Computed values

When the (001) surface of Ti3Al [Pmmn] (10.1 Å film) is calculated with r2SCAN, the work function is 3.41 eV.
When a slab cut parallel to the (110) plane of InCuAgHf (about 14 Å thick, with Pd for the outermost Ag) is calculated with PBEsol, the mean distance to the nearest neighbour is 2.670 Å, the height between the outermost atoms is 12.67 Å and the distance from a replaced site to the nearest atom of the rest of the film is 2.528 Å.
When the (110) surface of Mg2AuAg [Fm-3m] (6.9 Å film) is calculated with PBEsol, the work function is 4.04 eV.
When LaYP2 [R-3m] is calculated with HSE06, the calculated band gap is 0.00 eV.
When the (100) facet of SnAlZn2Ba [I4mm] (11.5 Å film) is calculated with HSE06 (remark: doubtful: it includes the strain energy of another functional's geometry), the surface energy is 0.74 J/m2.
We ran PBEsol on Zn4HgS4Se [Imm2] and found that its transverse speed of sound in a polycrystal is 2.287 km/s and its elastic Debye temperature is 276.7 K.
We ran r²SCAN+SOC on the (010) facet of AuPtCa2 [Amm2] (3.9 Å film) and found that its work function is 2.62 eV.
We ran r2SCAN on Ag substituting for Fe (site 1 of 4) in Fe4Co7Pt3 [P4mm] (25% Ag) and found that its density of states within about 0.4 eV of the Fermi level is 0.583 states/eV per atom, its spin polarisation near the Fermi level is -55.02 %, its net spin moment of the cell is 23.22 μB and its largest spin moment on one atom is 3.035 μB.
We ran LDA on the (001) surface of NiAuSn3 [P21/c] (8.4 Å film) (remark: doubtful: it includes the strain energy of another functional's geometry) and found that its surface energy is 0.83 J/m2.
We ran HSE06 on a (001) film of Y3Cu2Zn4 (about 8 Å thick (on the ordered crystal's own axes)) and found that its calculated band gap is 0.00 eV.
We ran r²SCAN+SOC on Al substituting for Si in Mg2Pd3Si [R-3m] (1 in 4) (remark: doubtful: it includes the strain energy of another functional's geometry) and found that its substitution energy is 0.03 eV.
We ran r2SCAN on the (11-20) facet of Ag2KRbTe2 [P-3m1] (9.5 Å film) and found that its calculated smallest direct gap is 1.970 eV.
We ran r2SCAN on the (110) surface of NbAuAl [I4mm] (8.4 Å film) and found that its density of states within about 0.2 eV of the Fermi level is 0.530 states/eV per atom.
When the P_O defect (next to 1 Ge and 2 Zr) in TiZr2GeO8 [Cmmm] (1 in 32) is calculated with DD-RSH-CAM, the calculated widest gap near the Fermi level is 2.304 eV, the calculated gap between filled and empty levels is 2.304 eV, the net spin moment of the cell is 1 μB and the largest spin moment on one atom is 0.425 μB.
We ran optB88-vdW on the neutral Ni_i defect in Ni4PtIr3Si8 [Pm] (32-atom cell) and found that its density of states within about 0.4 eV of the Fermi level is 0.252 states/eV per atom.
We ran PBEsol+DMFT on CoCrP [Pnma] and found that its largest lasting moment of a d shell in the paramagnet is 1.261 μB, its largest instantaneous moment of a d shell is 2.318 μB and its mass enhancement of the quasiparticles is 2.301.